Simulation summary

* BaCaTi2O6 (Fm-3m), +1.5% biaxial strain in the (111) plane, other dimensions held: r²SCAN+SOC (remark: doubtful: the result may have an error that comes from the set-up or the analysis) hole conductivity effective mass (directional harmonic mean) 1.248 m0
* cubic perovskite CsCaBr3 (Pm-3m): DFT-LDA hole conductivity effective mass (directional harmonic mean) 1.316 m0
* ZrSSe, two-dimensional structure, +0.8% in-plane biaxial strain: GLLB-SC hole conductivity effective mass (directional harmonic mean) 0.260 m0
* ordered Hf0.5Ti0.5O2 (Cm), biaxially strained by +3% in the (010) plane, cell otherwise fixed: GGA-PBE (remark: doubtful) hole conductivity effective mass (directional harmonic mean) 4.549 m0
* Cs2SnCdI6 (P4/m), -0.75% biaxial strain parallel to (100): GGA-PBE hole conductivity effective mass (directional harmonic mean) 0.296 m0, strain energy 0.448 meV per atom, average in-plane normal stress (+ tensile, − compressive) -0.195 GPa
* InAl3O6 (Cm): GGA-PBE hole conductivity effective mass (directional harmonic mean) 5.375 m0
* InI (Cmcm), -0.8% strain applied along the [010] axis: r²SCAN+D3(BJ) hole conductivity effective mass (directional harmonic mean) 0.268 m0
* Mg4CdZnAs4 (Pm): vdW-DF-cx hole conductivity effective mass (directional harmonic mean) 0.305 m0